Computed values

Ni4MgGe [P-6m2]
functional: PET-OMat-S (machine-learned potential)
elastic stiffness constant C44: 16.01 GPa
Poisson's ratio (Hill): 0.382
aggregate compressional wave velocity VP: 5.150 km s⁻¹
vt (polycrystal): 2.253 km s⁻¹
θD^el: 329.7 K

InGaY2N4 [P-42m]
functional: SevenNet-l3i5+D3(BJ) (machine-learned potential)
elastic stiffness constant C44: 38.88 GPa